r2SCAN-D4//ωB97X-D3(BJ) gives the gas-phase dissociative electron attachment e⁻ + AsHF2 → AsHF⁻ + F (remark: not checked against measurements) a thermochemical threshold energy at 0 K of 3.46 eV.
DFT-r2SCAN predicts that antipolar orthorhombic (Pbca) ZrO2 with Ti on 18.8% of the cation sites (stress-free, one quasi-random Zr26Ti6O64 cell) (remark: not checked against measurements) has an energy relative to the polar Pca21 phase of 8.9 meV per formula unit.
PBEsol on HSE06 geometries predicts that a complex of an Y dopant on a Hf site and a vacant O site in monoclinic HfO₂ (charge 0, spin 1/2, on the O site with 3 Hf at a mean 2.08 Å, about C1 symmetry, nucleus: Hf with 7 O at 2.04 to 2.25 Å, 3.38 Å from the atom with the most spin) (remark: hardly checked against measurements for such a metal; the orbital term is left out, and may be large; the isotropic part lacks core polarization) has an isotropic ¹⁷⁷Hf hyperfine coupling a of 17.7 MHz and an axial ¹⁷⁷Hf hyperfine coupling b (A∥ = a + 2b) of 0.45 MHz.
ωB97M-V//ωB97X-D3(BJ) gives the gas-phase dissociation HfCl4(AsH3)⁻ → HfCl3(AsH3)⁻ + Cl (remark: not checked against measurements; a ground state's spin is unsure) a dissociation energy at 0 K of 5.19 eV.
transition-state theory with Eckart tunneling on PW6B95-D3(BJ)//ωB97X-D3(BJ) predicts that the gas-phase ligand exchange Cu(iPr-amd) + AlCl3 → CuCl + Al(iPr-amd)Cl2 (iPr-amd: N,N'-diisopropylacetamidinate) (remark: not checked against measurements; in ωB97M-V at 300 °C it's limited by collisions, so only an upper bound; overstated, as the saddle lies below the reactants; the pair may be trapped as a complex) has a log10 of the rate constant in cm³ molecule⁻¹ s⁻¹ (100 °C, high-pressure limit) of -9.6, a log10 of the rate constant in cm³ molecule⁻¹ s⁻¹ (200 °C, high-pressure limit) of -9.6, a log10 of the rate constant in cm³ molecule⁻¹ s⁻¹ (300 °C, high-pressure limit) of -9.5 and a log10 of the rate constant in cm³ molecule⁻¹ s⁻¹ (400 °C, high-pressure limit) of -9.5.
ωB97M-V//r2SCAN+rVV10 gives butane adsorbed on α-cristobalite SiO2(101) with 4.9 single silanols per nm² (associative (non-dissociative) adsorption at 0.61 nm⁻²) (remark: the same calculation in r2SCAN+rVV10 missed its lab check) an adsorption energy (negative if bound) of -0.39 eV.
ωB97M-V/SMD//B3LYP-D4 gives the aqueous cleavage of the B-N bond of B(OH)2-NHSiH3 (a cluster model of SiBN) by F⁻ (3 further explicit waters, etchant at 1 mol/L, associative path) (remark: this method missed its lab check) an electronic energy of the third intermediate relative to the separated reactants (adduct) of 6.4 kJ/mol, an electronic energy of the fourth transition state relative to the separated reactants (B-N breaks) of 13.3 kJ/mol and an electronic energy of the product complex relative to the separated reactants of -57.2 kJ/mol.
r2SCAN + Landauer transport predicts that Al substituting for Cu at the asymmetric 37° grain boundary (-4 -3 5)/(-1 0 1) in θ-CuAl2 (antisite coverage 1.73 atoms/nm², most stable arrangement identified) (remark: this method missed its lab check on pure metals' clean boundaries) has a specific resistance of 0.588 fΩ m², a mean electron reflection probability (incident from the (-4 -3 5) grain) of 36.4 %, a mean electron reflection probability (incident from the (-1 0 1) grain) of 36.7 % and a Landauer conductance per area of 0.6215 ×10¹⁵ S/m².
LAK on r2SCAN geometries predicts that an O atom (bonded to 4 In at 2.10 to 2.31 Å) (the lower in coupling of 2 such) in amorphous In-Ga oxide (In:Ga = 3:1) (defect-free, quenched sample 4) (remark: such values missed their lab check; a learned potential made the glass) has a quadrupole coupling C_Q of ¹⁷O of -2.11 MHz.
ωB97M-V//ωB97X-D3(BJ) predicts that the gas-phase dissociative ionization e⁻ + MoCp(allyl)(CO) → Mo(allyl)(CO) + Cp⁺ + 2 e⁻ (remark: not checked against measurements; a ground state's spin is unsure) has a thermochemical threshold energy at 0 K of 12.94 eV.
ωB97M-V//ωB97X-D3(BJ) predicts that the gas-phase oxidative addition Ru(CO)4 + H2O → RuH(OH)(CO)4 has a Eckart tunneling factor at the highest transition state (100 °C) of 4.5, a Eckart tunneling factor at the highest transition state (200 °C) of 2.3, a Eckart tunneling factor at the highest transition state (300 °C) of 1.8 and a Eckart tunneling factor at the highest transition state (400 °C) of 1.5.
r2SCAN+rVV10 predicts that w-Al₀.₆₇Sc₀.₃₃N:B with B at 4.17% of cation sites (stress-free, one Al₃₀Sc₁₆B₂N₄₈ SQS, homogeneous ferroelectric reversal along the path through the layered-hexagonal nonpolar reference) (remark: this method missed its lab check; real films switch at far lower fields) has an intrinsic coercive field from the path's steepest slope (forward) of 16.2 MV/cm and an intrinsic coercive field from the path's steepest slope (backward) of 15.6 MV/cm.